Compound  Space group  Case  Functional  Ionization potential [eV]
MgF2  Pbcn  (010) surface, 11.1 Å film  HSE06  10.18
Cd2MgSSe2(100)  #44  film 12.6 angstroms in thickness  HSE06  6.55